Simulation summary

Crystal & Case & Functional & Remark & Expansion (+) or contraction (−) of the 1–2 cation layer spacing relative to bulk (numbering starts at the outermost layer, both faces averaged) [%] & Expansion (+) or contraction (−) of the 2–3 cation layer spacing relative to bulk (numbering starts at the outermost layer, both faces averaged) [%] \\
\hline
unsupported 5-cation-layer ZrO2 (-111) slab cleaved from the monoclinic P21/c phase & at -3% biaxial strain, bare & r2SCAN+rVV10 & this method missed its lab check & 0.2 & 0.1 \\
unsupported 5-cation-layer HfO2 (111) slab cleaved from the monoclinic P21/c phase & at +1.5% biaxial strain, bare & r2SCAN+rVV10 & this method missed its lab check & -0.4 & 0.1 \\